DFT results

Au₆Pd in P4/mmm, No. 123, neutral Pd self-interstitial, simulation box of 28 atoms | TM | density of states within about 0.4 eV of the Fermi level 0.319 states/eV per atom
thortveitite-type indium disilicate, Rh substituting for Si, substitution level 1/6 | DFT-PBEsol | substitution energy 8.43 eV
Fe₄Pd₅ (100) in I4/mmm, No. 139, 8.0 Å thick film | DFT-r2SCAN | net magnetic moment 1.60 μB/atom
Ba2FeNbO6 in Fm-3m, S substituting for O, 1 in 24 | DFT-HSE06 (remark: not the ground state; doubtful: it includes the strain energy of another functional's geometry) | substitution energy 3.69 eV